the reaction Si3H8* → SiH3SiH2* + SiH3* on Si-terminated NiSi2(111) precovered with 15.6 Ni per nm², 1.15 nm² cell by harmonic transition-state theory on r2SCAN+rVV10//rev-vdW-DF2 (remark: the same calculation in rev-vdW-DF2 missed its lab check on clean surfaces' barriers; the barrier may be far too high, as the path may not begin at the reactant's lowest pose; the saddle is mainly another motion than the bond's breaking) -> log10 of the backward rate constant in s⁻¹ (300 °C, per site at unit coverages) -3.9, log10 of the reaction probability per collision from the gas (300 °C) 0.0
an O vacancy with added 2 H near the interface of orthorhombic HfO2(100) on amorphous SiO2, 0.7 Å into the orthorhombic HfO2 from interface 1 by HSE06 (remark: one site in one model) -> net spin moment (charge state 0) 0.00 μB
rock-salt MgO, Cr replacing Mg (CrMg), total magnetic moment 3 μB for q = +1 and 4 μB for q = 0 by HSE06 + one-dimensional multiphonon theory (remark: from an extrapolated curve; such values missed their lab check badly, and real capture can be far faster) -> direct multiphonon capture cross-section at 300 K (electron capture at charge +1) 1.8e-14 cm², direct multiphonon capture cross-section at 150 K (electron capture at charge +1) 3.5e-14 cm², direct multiphonon capture cross-section at 450 K (electron capture at charge +1) 1.2e-14 cm², direct multiphonon capture coefficient at 300 K (electron capture at charge +1) 3.4e-07 cm³/s, activation energy of the capture cross-section near 300 K (electron capture at charge +1) -0.03 eV
SiH3(NMe2) adsorbed on α-cristobalite SiO2(101) with 4.9 OCH3 per nm², coverage 0.61 per nm², reacted: split into SiH3 (on O) and C3H9N (with CH3 from the surface, unbound), 1 Si-N bond opened by ωB97M-V//r2SCAN+rVV10 (remark: not checked against measurements; other products may be lower) -> reactive adsorption energy from the gas (negative if exothermic) -1.67 eV
the gas-phase protolysis Ni(CH2CHCH2)Cp + HBr → Ni(CH2CHCH2)Br + CpH by r2SCAN-D4//ωB97X-D3(BJ) (remark: the same calculation in ωB97M-V missed its lab check on transition metals' reaction enthalpies) -> reaction enthalpy at 298 K 43.9 kJ/mol
the reaction Al(CH3)2Cl* → Al(CH3)Cl* + CH3* on Al-terminated RuAl(100) precovered with 2.5 Me-amd per nm², 1.61 nm² cell, Me-amd: N,N'-dimethylacetamidinate by optB88-vdW//rev-vdW-DF2 (remark: the same calculation in rev-vdW-DF2 missed its lab check on clean surfaces' barriers; the layer rearranges into a higher form than its reference, and a lower one may exist; any barrier to entering the layer is left out) -> energy of the transition state relative to the gas-phase reactant -0.67 eV
hexafluoroacetylacetone (enol) adsorbed on hydroxylated wurtzite ZnO(0001), with 5.6 bridging OH per nm², not dissociated, surface concentration 0.92E14 cm-2 by HSE06-D3//r2SCAN+rVV10 (remark: not checked against measurements; the slab has an unscreened polarization field; a bond of the surface opens) -> adsorption energy (negative if bound) -2.51 eV
hydroxylated monoclinic HfO2(-111) surface (2.3 terminal OH/nm², 2.3 bridging OH/nm²), I atom (bonded to H, and to Hf of the surface) of intact adsorbed HI, 0.76 nm⁻² coverage by PBEsol ΔSCF on r2SCAN+rVV10 geometries (remark: not checked against measurements; at best metastable, as a reacted form is lower) -> core-level I 3d5/2 binding-energy shift (relative to I bonded to H in gaseous HI) -1.33 eV
solid Y(hmds)(C10H9)2 (C10H9 has SMILES Cc1cc2cccc[c-]2c1), molecular crystal, space group P21/c, Z = 4 in the primitive cell, hypothetical structure based on the Gd analogue by r2SCAN+rVV10//rev-vdW-DF2 (remark: the same calculation in rev-vdW-DF2 missed its lab check on differences between like compounds) -> static sublimation energy (no vibrations) 151.5 kJ/mol, sublimation enthalpy at 298 K (estimated as the static energy minus 2RT) 146.6 kJ/mol
Si (Fd-3m), S on Si's site at the Frank partial of interstitial type, Burgers vector 1/3⟨111⟩, line along ⟨110⟩, fault plane (111), core structure: 5/7 ring, with every atom fourfold, one defect per 15.4 Å of line by HSE06 on r2SCAN geometries (remark: not checked against measurements) -> most stable charge state (at the core, Fermi level at mid-gap) 0.00 e, most stable charge state (in the bulk, Fermi level at mid-gap) 1 e, transition level above the bulk valence band (+1/0, at the core) 0.54 eV, transition level above the bulk valence band (+2/+1, in the bulk) 0.55 eV, transition level above the bulk valence band (+1/0, in the bulk) 0.92 eV
otherwise uncovered (110) surface of AlSb, reaction H* → H(g) (desorption of a radical) at a surface Al atom, next to an unterminated Sb atom, 1.61 nm² supercell by r2SCAN+rVV10 -> length of the Al-H bond before it breaks 1.59 Å
aqueous conversion of [Mn(C2H5O7P2)(H2O)4]⁻ (octahedral, sextet, ligand bound by 2 phosphoryl O, protonated at alcohol O and phosphoryl O) to [Mn(C2H5O7P2)(H2O)3]⁻ (octahedral, sextet, ligand bound by 3 phosphoryl O, protonated at alcohol O and phosphoryl O), balanced by liquid water; ligand, in any protonation state: 1-hydroxyethane-1,1-diphosphonate by ωB97M-V/SMD//B3LYP-D4 with 12 explicit outer waters and a learned potential's vibrations (remark: not checked against measurements; unsure by about 10 kJ/mol) -> standard Gibbs energy change at 25 °C 18.0 kJ/mol